Calculated properties

Au2Cu (I4/mmm, no. 139) by PBEsol => density of states within about 0.2 eV of the Fermi energy 0.269 states/eV per atom, average Fermi velocity 10.50 10⁵ m/s, unscreened plasma energy averaged over polarisation directions 8.158 eV, ħω_p,ab 8.151 eV, free-carrier plasma energy in the c direction 8.172 eV, orientationally averaged ρλ figure of merit 8.624 10⁻¹⁶ Ω m²
Sc3AlC (Cmmm) by HSE06 => density of states within about 0.2 eV of the Fermi energy 0.339 states/eV per atom
Cu3Sn (P63/mmc, no. 194), -1.5% biaxial strain in the (11-20) plane by PBEsol => density of states within about 0.2 eV of the Fermi energy 0.280 states/eV per atom, average in-plane stress (tensile positive) -2.442 GPa
V2GaN (P63/mmc, no. 194) by SCAN+rVV10 => density of states within about 0.2 eV of the Fermi energy 0.757 states/eV per atom
YTiRuAg (P4mm, no. 99), on the lattice of YScRuAg by LDA => density of states within about 0.2 eV of the Fermi energy 0.868 states/eV per atom, average Fermi velocity 3.080 10⁵ m/s
Zr3S5Te (P3m1, no. 156), at 1.5 GPa by optPBE-vdW => density of states within about 0.2 eV of the Fermi energy 0.230 states/eV per atom
Ti3Rh2Pt (P4/mmm, no. 123) by HSE06 => density of states within about 0.2 eV of the Fermi energy 0.841 states/eV per atom
Ag4SrSb2 (R-3m, no. 166) by HSE06 => density of states within about 0.2 eV of the Fermi energy 0.097 states/eV per atom
LuIr (P63/mmc, no. 194), +2.4% uniaxial strain along [0001] by r²SCAN+D3(BJ)+SOC => density of states within about 0.2 eV of the Fermi energy 0.726 states/eV per atom, average Fermi velocity 3.856 10⁵ m/s, energy relative to the unstrained structure 4.454 meV per atom, longitudinal stress in uniaxial tension (+) or compression (−) 2.720 GPa
Ti2NbCu6 (P6/mmm, no. 191) by PBEsol => density of states within about 0.2 eV of the Fermi energy 0.528 states/eV per atom, G_VRH 74.05 GPa, Young's modulus (Voigt–Reuss–Hill average) 193.4 GPa, C11 297.3 GPa, C12 121.7 GPa, C13 89.29 GPa
YAuC2 (Amm2, no. 38) by HSE06 => density of states within about 0.2 eV of the Fermi energy 0.168 states/eV per atom, average Fermi velocity 6.450 10⁵ m/s
Mo3WN2 (Pmm2, no. 25), +2% uniaxial strain along [001] by LDA (VWN) => density of states within about 0.2 eV of the Fermi energy 0.389 states/eV per atom